First-principles data

Within TM, AlIn3NPAs2 (Amm2) is found to have an average DOS within approximately ±0.4 eV of the Fermi level of 0.158 states/eV per atom.
Within optB86b-vdW, Ta2CrCo (I4/mmm, tetragonal) is found to have an average DOS within approximately ±0.4 eV of the Fermi level of 0.758 states/eV per atom, a spin polarization P close to the Fermi level of 23.20 % and a largest on-site spin moment of 0.955 μB.
Y2FeNi (P4/mmm, tetragonal) was studied in optB88-vdW, where its average DOS within approximately ±0.4 eV of the Fermi level equals 1.127 states/eV per atom, its spin polarization P close to the Fermi level equals -45.22 % and its largest on-site spin moment equals 2.020 μB.
Ti8CuAgZn2 (I4/mmm, tetragonal) was studied in HSE03, where its average DOS within approximately ±0.4 eV of the Fermi level equals 0.553 states/eV per atom and its formation energy referenced to the P4/mmm phases of Ti4AgZn and Ti4CuZn equals 10.00 meV per atom.